Task: estimate the HSE06+rVV10 on r2SCAN+rVV10 geometries result for single hafnium adatom on suspended monolayer GaSe without defects (remark: the same calculation in r2SCAN+rVV10 missed its lab check; a lower state that displaces an atom of the sheet isn't counted).
Answer: E_sheet + E_free atom − E_sheet+atom at the most stable site 3.54 eV

Q: What does r²SCAN give for the recoil ejection of Cl from the surface of H/Si(111) (initially one H atop each surface Si) with 5.2 × 10¹⁴ cm⁻² of added HCl (outermost Cl atom with 1 Cl-Si bond to the surface, recoil along the outward surface normal, 1.15 nm² cell, 0 K) (remark: Bader's method divides the host's own bonds unreliably)?
A: The pre-recoil average Bader net charge of the silicon atoms bonded to it is 1.83 e.